* wurtzite Al₀.₇₅Sc₀.₂₅N:Zr with 6.25% cation-site substitution and 2.08% of cation sites vacant for charge compensation, (0001) film, equibiaxial strain +1%, one SQS realization (Al₃₂Sc₁₂Zr₃N₄₈), single polarization domain: r2SCAN (remark: not checked against measurements) e33 2.86 C m⁻², e31 -0.60 C m⁻², e15 -0.14 C m⁻², piezoelectric modulus e31,f of a laterally clamped film -2.33 C m⁻²
* scandium-doped wurtzite GaN (33.3% of cation sites) with dopants filling consecutive basal planes in turn, no external stress, supercell composition Ga₃₂Sc₁₆N₄₈, one polar domain: r²SCAN+rVV10 (remark: not checked against measurements) e33 0.99 C m⁻², e31 -0.38 C m⁻², e15 -0.38 C m⁻², piezoelectric modulus e31,f of a laterally clamped film -0.77 C m⁻²